Calculated properties

The (221) surface plane of Y<sub>3</sub>MgO [No. 221] was studied in DFT (r2SCAN), where its specific surface energy equals 1.16 J m⁻². The (301) surface plane of Cs<sub>3</sub>Au<sub>2</sub> [No. 62] was studied in DFT (r2SCAN), where its specific surface energy equals 0.16 J m⁻². The (100) surface plane of Cr<sub>2</sub>NbO<sub>8</sub> [No. 12] was studied in r2SCAN+rVV10 (remark: perhaps lowered by a distortion), where its specific surface energy equals 0.59 J m⁻². Within r2SCAN+rVV10, the (10-10) surface plane of Ir<sub>3</sub>Se<sub>8</sub> [No. 148] is found to have a specific surface energy of 1.00 J m⁻². Within DFT (r2SCAN), the (111) surface plane of ordered VW<sub>0.5</sub>Mo<sub>0.5</sub> [No. 225] is found to have a specific surface energy of 3.26 J m⁻². The (111) surface of Mn6FeSnN2 [Fm-3m] was studied in DFT (r2SCAN), where its specific surface energy equals 1.49 J m⁻². The (321) surface of W [Pm-3n] was studied in DFT (r2SCAN), where its specific surface energy equals 3.85 J m⁻². Measurements on W (Im-3m) find a mean surface energy of 2.8 J/m² (crystal-vapor). The (001) surface of Cu16Cd7Sn8WTe16S16 [Cm] was studied in r2SCAN+rVV10, where its specific surface energy equals 0.51 J m⁻². The (11-21) surface plane of NbMnSi [No. 189] was studied in DFT (r2SCAN), where its specific surface energy equals 2.23 J m⁻². Within DFT (r2SCAN), the (100) surface plane of cubic KTaO<sub>3</sub> is found to have a specific surface energy of 0.91 J m⁻². The (113) surface of Mg7Ta16SbO48 [Fmmm] was studied in DFT (r2SCAN), where its specific surface energy equals 1.40 J m⁻². The (001) surface plane of CuSi<sub>15</sub>B<sub>8</sub>P<sub>8</sub> [No. 5] was studied in DFT (r2SCAN), where its specific surface energy equals 1.40 J m⁻². The (111) surface plane of BiMoO<sub>4</sub> [No. 63] was studied in DFT (r2SCAN), where its specific surface energy equals 0.82 J m⁻². The (100) surface plane of Tl<sub>2</sub>PbBi [No. 123] was studied in DFT (r2SCAN), where its specific surface energy equals 0.31 J m⁻². The (123) surface plane of Cs<sub>2</sub>Cd<sub>3</sub>Te<sub>4</sub> [No. 72] was studied in r2SCAN+rVV10, where its specific surface energy equals 0.31 J m⁻². Within r2SCAN+rVV10, the (231) surface plane of CuIn<sub>3</sub>Al<sub>8</sub>Sb<sub>12</sub> [No. 1] is found to have a specific surface energy of 0.70 J m⁻². Within r2SCAN+rVV10, the (010) surface of La3HgO [Imma] is found to have a specific surface energy of 1.05 J m⁻². The (13-1) surface of Sr8Hf7VN16 [C2/m] was studied in DFT (PBEsol), where its specific surface energy equals 0.88 J m⁻². Within DFT (r2SCAN), the (010) surface of HgZn3O4 [Pm] is found to have a specific surface energy of 0.82 J m⁻². The (21-31) surface plane of ordered Nd<sub>2</sub>Zr<sub>1.5</sub>Ti<sub>0.5</sub>O<sub>7</sub> [No. 166] was studied in DFT (r2SCAN), where its specific surface energy equals 1.24 J m⁻². The (11-22) surface plane of Zr<sub>5</sub>PdSb<sub>3</sub> [No. 193] was studied in DFT (r2SCAN), where its specific surface energy equals 1.40 J m⁻². The (210) surface of ZrPdSb [Pnma] was studied in DFT (r2SCAN), where its specific surface energy equals 1.02 J m⁻². Within DFT (r2SCAN), the (001) surface of Mn3Fe9Co [P1] is found to have a specific surface energy of 2.50 J m⁻². The (10-13) surface of Hf3OsCu2 [P-3m1] was studied in DFT (PBEsol), where its specific surface energy equals 2.11 J m⁻². Within DFT (r2SCAN), the (101) surface plane of Nb<sub>2</sub>VC<sub>2</sub> [No. 12] is found to have a specific surface energy of 2.36 J m⁻². The (100) surface plane of Al<sub>2</sub>Se<sub>3</sub> [No. 9] was studied in DFT (r2SCAN) (remark: may be polar), where its specific surface energy equals 0.48 J m⁻². The (11-1) surface plane of Hf<sub>3</sub>TiN [No. 12] was studied in DFT (r2SCAN), where its specific surface energy equals 2.03 J m⁻². Within DFT (r2SCAN), the (111) surface plane of pyrochlore Mn<sub>2</sub>In<sub>2</sub>O<sub>7</sub> (remark: may be polar) is found to have a specific surface energy of 1.52 J m⁻². The (110) surface of Ba2AgInO4 [P4/mmm] was studied in DFT (r2SCAN) (remark: may be polar), where its specific surface energy equals 1.23 J m⁻². The (131) surface plane of Sc<sub>6</sub>Se<sub>2</sub>S<sub>3</sub> [No. 12] was studied in DFT (r2SCAN), where its specific surface energy equals 0.63 J m⁻². The (130) surface plane of K<sub>8</sub>Ag<sub>8</sub>Bi<sub>7</sub>GaCl<sub>40</sub> [No. 2] was studied in DFT (r2SCAN), where its specific surface energy equals 0.12 J m⁻². The (30-31) surface plane of HoY<sub>3</sub> [No. 194] was studied in DFT (r2SCAN), where its specific surface energy equals 1.06 J m⁻².